MS1 predicts that the PbMgSe2 (1 0 0) surface in C2/m (film thickness 4.0 Å) (remark: doubtful: it includes the strain energy of another functional's geometry) has a γ_surf of 0.28 J/m2.
DFT-r2SCAN gives the (100) surface of MoCoNi2 in I4/mmm (8.7 Å film) a γ_surf of 2.99 J/m2.
EAM (force field) predicts that the Co5MoTi6 (0 1 0) surface in Cmmm (film thickness 12.5 Å) has a γ_surf of 1.62 J/m2.
DFT-HSE06 predicts that the GaZn2Au (1 1 0) surface in P4/mmm (film thickness 7.4 Å) (remark: doubtful: it includes the strain energy of another functional's geometry) has a γ_surf of 0.42 J/m2.
DFT-PBEsol predicts that the Ga2Ti2Y (1 0 0) surface in I4/mmm (film thickness 6.0 Å) has a γ_surf of 1.84 J/m2.
DFT (LDA) predicts that the Zn4CoHf5 (1 1 0) surface in P4/mmm (film thickness 6.8 Å) (remark: doubtful: it includes the strain energy of another functional's geometry) has a γ_surf of 2.33 J/m2.
MACE-MPA-0 (machine-learned potential) gives the Al4TaTi (0 1 0) surface in Cmcm (film thickness 18.2 Å) a γ_surf of 1.88 J/m2.
DFT (LDA) predicts that the InAg2Zr (1 1 0) surface in P4mm (film thickness 6.8 Å) (remark: doubtful: it includes the strain energy of another functional's geometry) has a γ_surf of 1.43 J/m2.
DFT-HSE06 predicts that the Al8Ir2Ge (0 1 0) surface in C2/m (film thickness 14.2 Å) (remark: doubtful: it includes the strain energy of another functional's geometry) has a γ_surf of 1.41 J/m2.
LDA+U gives the WMnBaO6 (11-20) surface in P312 (film thickness 5.1 Å) (remark: doubtful: it includes the strain energy of another functional's geometry) a γ_surf of 0.94 J/m2.
DFT (LDA) gives the Al4CoRhRu2 (11-20) surface in R3m (film thickness 4.2 Å) (remark: doubtful: it includes the strain energy of another functional's geometry) a γ_surf of 2.66 J/m2.
rev-vdW-DF2 predicts that the InPdTiZr (1 1 0) surface in P4mm (film thickness 8.5 Å) (remark: doubtful: it includes the strain energy of another functional's geometry) has a γ_surf of 1.55 J/m2.
r2SCAN+SOC predicts that the (11-20) surface of HfNbCN in P3m1 (7.8 Å film) (remark: doubtful: it includes the strain energy of another functional's geometry) has a γ_surf of 3.06 J/m2.
DFT-r2SCAN gives the AlGaFe (1 0 0) surface in I4mm (film thickness 12.1 Å) a γ_surf of 1.86 J/m2.
DFT-HSE06 predicts that the Al4CuPdCa2 (0 1 0) surface in Amm2 (film thickness 6.2 Å) (remark: doubtful: it includes the strain energy of another functional's geometry) has a γ_surf of 1.27 J/m2.
DFT-r2SCAN gives the (001) surface of CaCo4Sn6 in I-42m (4.6 Å film) a γ_surf of 1.19 J/m2.